DFT results

| formula | symmetry | case | functional | remark | result |
|---|---|---|---|---|---|
| HfTe2 | No. 164 | two-dimensional (2D) nanosheet, 4L | PBE+D3(BJ) | - | density of states within about 0.2 eV of the Fermi level 0.282 states/eV per atom |
| SnP | I4mm | (100) surface, 7.7 Å film | PW91 | doubtful | density of states within about 0.2 eV of the Fermi level 0.388 states/eV per atom |
| CrMnTe2 (11-20) | No. 160 | 8.9 Å thick film | PBE | - | density of states within about 0.2 eV of the Fermi level 0.635 states/eV per atom; spin polarisation near the Fermi level 11.40 %; largest spin moment on one atom 4.046 μB |
| HfZrC2 (11-20) | No. 166 | 4.9 Å thick film | PBE | - | density of states within about 0.2 eV of the Fermi level 0.466 states/eV per atom |
| TaNbAsP | Imm2 | - | rev-vdW-DF2 | - | density of states within about 0.2 eV of the Fermi level 0.176 states/eV per atom |
| ScAg | - | film with its surfaces parallel to the (110) planes, approximately 10 Å thick, with La on the outermost Sc sites | PBEsol | - | density of states within about 0.2 eV of the Fermi level 1.163 states/eV per atom |
| Sn2GeSi (010) | No. 8 | 8.2 Å thick film | LDA | doubtful | density of states within about 0.2 eV of the Fermi level 0.519 states/eV per atom |
| HfZrH4 (010) | No. 12 | 3.5 Å thick film | PBEsol | - | density of states within about 0.2 eV of the Fermi level 0.462 states/eV per atom |
| BaAlSi (11-20) | No. 187 | 4.3 Å thick film | r2SCAN | doubtful | density of states within about 0.2 eV of the Fermi level 1.171 states/eV per atom |
| TaVC2 | No. 123 | - | PBE | - | density of states within about 0.2 eV of the Fermi level 0.512 states/eV per atom; mean Fermi velocity 5.136 10⁵ m/s |
| Ta4NbC5 (100) | No. 12 | 13.7 Å thick film | PBE | - | density of states within about 0.2 eV of the Fermi level 0.286 states/eV per atom |
| FeSb2 | No. 58 | - | PBEsol | - | density of states within about 0.2 eV of the Fermi level 0.502 states/eV per atom |
| Ti2IrNiGe2 (100) | No. 31 | 7.7 Å thick film | PBEsol | - | density of states within about 0.2 eV of the Fermi level 0.850 states/eV per atom |
| SiAl2 | P-3m1 | - | PW91 | - | density of states within about 0.2 eV of the Fermi level 0.404 states/eV per atom; mean Fermi velocity 13.58 10⁵ m/s |
| SnBi | - | film with its surfaces parallel to the (001) planes, approximately 10 Å thick, with Al on the outermost Sn sites | PBE+D3(BJ) | doubtful | density of states within about 0.2 eV of the Fermi level 0.555 states/eV per atom |
| eta-AuSn4 (001) | No. 68 | 13.3 Å thick film | rev-vdW-DF2 | - | density of states within about 0.2 eV of the Fermi level 0.577 states/eV per atom |
| MoPt2-type VPt2 | Immm | (010) surface, 3.8 Å film | LDA | - | density of states within about 0.2 eV of the Fermi level 2.011 states/eV per atom |
| TiPdSi2 (010) | No. 11 | 5.3 Å thick film | WC | - | density of states within about 0.2 eV of the Fermi level 0.673 states/eV per atom |
| AlVSe4 | No. 10 | two-dimensional (2D) nanosheet, 1-layer | LDA | doubtful | density of states within about 0.2 eV of the Fermi level 0.421 states/eV per atom |
| tetragonal TiH2 (101) | - | 7.6 Å thick film | LDA (VWN) | - | density of states within about 0.2 eV of the Fermi level 0.597 states/eV per atom |
| Mn2InB2 (100) | No. 65 | 8.6 Å thick film | PBEsol | doubtful | density of states within about 0.2 eV of the Fermi level 1.016 states/eV per atom |
| Al | - | film with its surfaces parallel to the (110) planes, approximately 7 Å thick, with In on the outermost Al sites | PW91 | - | density of states within about 0.2 eV of the Fermi level 0.505 states/eV per atom |
| PbSi3C3Sn | No. 160 | two-dimensional (2D) nanosheet, 1-layer | optB88-vdW | - | density of states within about 0.2 eV of the Fermi level 0.225 states/eV per atom |
| TaB | - | film with its surfaces parallel to the (110) planes, approximately 11 Å thick, with Zr on the outermost Ta sites | PBE | - | density of states within about 0.2 eV of the Fermi level 0.449 states/eV per atom |
| Ti | - | (001) film, about 12 Å thick, with Fe for the outermost Ti | PBE | - | density of states within about 0.2 eV of the Fermi level 1.747 states/eV per atom; spin polarisation near the Fermi level -50.81 %; largest spin moment on one atom 2.421 μB |
| 1T-FeCl2 | - | two-dimensional (2D) nanosheet, 1-layer | LDA | - | density of states within about 0.2 eV of the Fermi level 0.929 states/eV per atom; spin polarisation near the Fermi level -100 %; largest spin moment on one atom 3.380 μB |
| ZrSi2 (001) | No. 70 | 11.2 Å thick film | LDA | - | density of states within about 0.2 eV of the Fermi level 0.469 states/eV per atom |
| AlCu (10-11) | No. 166 | 7.2 Å thick film | rev-vdW-DF2 | doubtful | density of states within about 0.2 eV of the Fermi level 0.345 states/eV per atom |
| W6Mo | No. 12 | - | PBEsol | - | density of states within about 0.2 eV of the Fermi level 0.482 states/eV per atom; shear modulus (Hill average) 156.2 GPa; Young's modulus (Hill average) 402.7 GPa; Poisson's ratio (Hill average) 0.289; longitudinal speed of sound in a polycrystal 5.378 km/s; transverse speed of sound in a polycrystal 2.931 km/s |
| AuCuSn2 (11-20) | No. 164 | 8.6 Å thick film | PBEsol | - | density of states within about 0.2 eV of the Fermi level 0.473 states/eV per atom |
| O1-CoO2 | - | - | LDA (VWN) | - | density of states within about 0.2 eV of the Fermi level 0.928 states/eV per atom; mean Fermi velocity 1.586 10⁵ m/s; spin polarisation near the Fermi level -36.40 %; largest spin moment on one atom 0.475 μB |
| WMoB4 | R3m | - | PBE | - | density of states within about 0.2 eV of the Fermi level 0.306 states/eV per atom |